First-principles data

Hf₄Rh₇Ge₆ in Im3̄m | r²SCAN | G 95.6 GPa | Young's modulus E 247 GPa | Poisson's ratio 0.29 | D_calc 11.6 g cm⁻³ | modulus of hydrostatic compression 196 GPa | universal anisotropy index (5G_V/GR + KV/KR − 6) 0.07
spinel zinc indate | r²SCAN | G 64.5 GPa | Young's modulus E 170 GPa | Poisson's ratio 0.32 | D_calc 6.71 g cm⁻³ | modulus of hydrostatic compression 157 GPa | universal anisotropy index (5G_V/GR + KV/KR − 6) 0.21
CsSr(N₃)₃ in C2/c | r²SCAN | G 15.9 GPa | Young's modulus E 40.1 GPa | Poisson's ratio 0.26 | D_calc 3.15 g cm⁻³ | modulus of hydrostatic compression 26.3 GPa | universal anisotropy index (5G_V/GR + KV/KR − 6) 0.57
Cr₂FeC₂ in Cmcm | r²SCAN | G 125 GPa | Young's modulus E 311 GPa | Poisson's ratio 0.24 | D_calc 6.78 g cm⁻³ | modulus of hydrostatic compression 191 GPa | universal anisotropy index (5G_V/GR + KV/KR − 6) 0.71
La₂FeCuN in P4/mmm | r²SCAN | G 40.9 GPa | Young's modulus E 106 GPa | Poisson's ratio 0.30 | D_calc 6.77 g cm⁻³ | modulus of hydrostatic compression 87.1 GPa | universal anisotropy index (5G_V/GR + KV/KR − 6) 1.3
Sr₆Bi₃P in P2₁/c | r2SCAN+rVV10 | G 13.6 GPa | Young's modulus E 35.5 GPa | Poisson's ratio 0.30 | D_calc 4.93 g cm⁻³ | modulus of hydrostatic compression 29.2 GPa | universal anisotropy index (5G_V/GR + KV/KR − 6) 0.41
C₂₂H₂₄Eu₂O₁₆ in P1̄ | r2SCAN+rVV10 | G 11.8 GPa | Young's modulus E 31.4 GPa | Poisson's ratio 0.33 | D_calc 2.27 g cm⁻³ | modulus of hydrostatic compression 27.6 GPa | universal anisotropy index (5G_V/GR + KV/KR − 6) 4.5
Zr₆TiBi₂ in P6̄2m | r²SCAN | G 46.1 GPa | Young's modulus E 119 GPa | Poisson's ratio 0.30 | D_calc 8.05 g cm⁻³ | modulus of hydrostatic compression 95.7 GPa | universal anisotropy index (5G_V/GR + KV/KR − 6) 0.49